[B3LYP-D4/C-PCM] AlAs model cluster AlCl2(H2O)-AsH2 at the third transition state of its aluminum–arsenic bond cleavage by HCl in aqueous medium, 3 further explicit waters, etchant at 1 mol/L, its parts already together, a path on which the metal first binds the new group; at this point: Al-As breaks (remark: the vibrations don't confirm a saddle): interatomic distance r(Al-As) for the bond to the departing group = 3.592 angstrom, imaginary frequency (absolute value) = 24 cm⁻¹